First-principles data

Calculations on a (001) slab of NaLuO₂ [I4₁/amd, no. 141] (5.0 Å thick) with PBE0@PBE yield an ionization energy of 6.32 eV.

With r2SCAN, we obtain for a 2D sheet of 1T-hafnium(IV) selenide [P3̄m1, no. 164] (3 layers thick) an ionization energy of 5.78 eV.

With HSE06, we obtain for the (100) surface of SnGeO4 [Cmmm] (9.7 Å film) an ionization energy of 8.86 eV.

With PBEsol, we obtain for a (010) slab of marcasite-type osmium diphosphide (8.8 Å thick) an ionization energy of 5.23 eV.

Calculations on a (112̄0) slab of ordered InP₀.₅As₀.₅ [R3m, no. 160] (6.3 Å thick) with PBEsol yield an ionization energy of 5.07 eV.

With PBE, we obtain for a (110) slab of MgHfN₂ [I4̄2d, no. 122] (3.4 Å thick) an ionization energy of 3.93 eV.

With PBE, we obtain for a neutral cadmium vacancy in a sheet of Cd₂HgCl₆ (supercell of 27 atoms) an ionization energy of 7.85 eV.

With r2SCAN, we obtain for the (001) surface of B-Ta2O5 [C2/c] (5.4 Å film) an ionization energy of 7.81 eV.